crystal; space group; case; functional; remark; result
trigonal Zn2MgO3; P-3m1, #164; -; rigid-ion Morse (force field); -; volume 9.2 Å3/atom
AgP2BiS6; -; sheet; HSE06+D3(BJ); doubtful; CBM depth below vacuum 3.97 eV
rhombohedral SnCdS2; R3m, #160; -1.5% [1-100] uniaxial strain; DFT (LDA); -; "strain energy per atom 0.651 meV/atom; uniaxial stress (tension positive) -0.546 GPa"
orthorhombic MoW6; Fmmm, #69; -; DFT-PBEsol; -; maximum first-shell bond length around tungsten 2.735 Å